First-principles data

| crystal | symmetry | system | theory | remark | result |
|---|---|---|---|---|---|
| Sn2SSe3 | - | sheet, on the lattice of W2SSe3 | HSE06 | doubtful: this k-mesh is coarse for a metal | workfunction 5.63 eV |
| Ba2TiSnO6 | P4/mmm | - | revTPSS | - | calculated direct gap Eg,dir 2.171 eV |